Formula & Space group & Functional & Result \\
\hline
Hf$_2$InC MAX phase & P6$_3$/mmc & DFT (PBE) & N(E) within ~0.2 eV of E$_F$ 0.250 states/eV per atom \\
As1 Cu1 Te2 & P$\bar{4}$m2 & rSCAN & N(E) within ~0.2 eV of E$_F$ 0.276 states/eV per atom; average electron speed at the Fermi level 4.232 10⁵ m/s \\